{"compound": "Cu₃Al₂InSe₆", "space_group": "C2, monoclinic", "method": "rVV10", "energy of formation [eV/atom]": -0.42}